thermal atomic layer deposition of Ni2Al3 on the aluminum-terminated (10-11) surface of Ni2Al3 from Ni(TMEDA)Cl2 followed by Al(CH3)3, doses: 10 Pa for 2 s then 100 Pa for 10 s, with 5 s purges, tmeda: tetramethylethylenediamine; a mean-field microkinetic model on r2SCAN+rVV10//rev-vdW-DF2 (worse than guessing on published processes) (remark: this model missed its lab check; the precursor already loosens a ligand as it lands; the model has no sink for the precursor's carbon, so any that stays limits growth; the precursor may be bound too weakly, as this method favours another spin; saturation is unsure, as dense layers rebuild the surface; the cycles deposit an excess of the co-reactant's metal, with solid C favoured; the co-reactant alone keeps depositing its own metal); net growth per cycle (GPC) of Al at 400 °C 69 atoms/nm²; net growth per cycle (GPC) of Ni at 400 °C 0.00 atoms/nm²
thermal atomic layer deposition of NiAl on the Al-terminated NiAl(100) surface from Ni(iPr-amd)2, followed by Al(CH3)2Cl and then H2, doses: 10 Pa for 2 s then 100 Pa for 10 s then 100 Pa for 10 s, with 5 s purges, iPr-amd: N,N'-diisopropylacetamidinate; a mean-field microkinetic model on optB88-vdW//rev-vdW-DF2 (worse than guessing on published processes) (remark: this model missed its lab check; the model has no sink for the precursor's carbon, so any that stays limits growth; no growth of NiAl, with solid C favoured; that may be false, as this functional puts deposition too far uphill; the co-reactant alone keeps depositing its own metal); net growth per cycle (GPC) of Al at 300 °C 0.00 atoms/nm²; net growth per cycle (GPC) of Ni at 300 °C 0.00 atoms/nm²
thermal ALD of CuAl on Al/Cu-terminated η2-CuAl(001) (axes b < c < a) from Cu(P(CH3)3)(acac), then Al(CH3)3, doses: 10 Pa for 2 s then 100 Pa for 10 s, with 5 s purges, acac: acetylacetonate; a mean-field microkinetic model on optB88-vdW//rev-vdW-DF2 (worse than guessing on published processes) (remark: this model missed its lab check; growth from the precursor alone may be false; the model has no sink for the precursor's carbon, so any that stays limits growth; saturation is unsure, as dense layers rebuild the surface; no growth of CuAl, with solid C favoured; that may be false, as this functional puts deposition too far uphill; not yet steady); net growth per cycle (GPC) of Al at 300 °C 0.032 atoms/nm²; net growth per cycle (GPC) of Cu at 300 °C 0.0082 atoms/nm²
thermal ALD of RuAl on Al/Ru-terminated RuAl(110) from Ru(acac)2(CO)2, then AlH(CH3)2, doses: 10 Pa for 2 s then 100 Pa for 10 s, with 5 s purges, acac: acetylacetonate; a mean-field microkinetic model on optB88-vdW//rev-vdW-DF2 (worse than guessing on published processes) (remark: this model missed its lab check; the model has no sink for the precursor's carbon, so any that stays limits growth; no growth of RuAl, with solid C favoured; that may be false, as this functional puts deposition too far uphill; the co-reactant alone keeps depositing its own metal); net growth per cycle (GPC) of Al at 100 °C 0.22 atoms/nm²; net growth per cycle (GPC) of Ru at 100 °C 0.00 atoms/nm²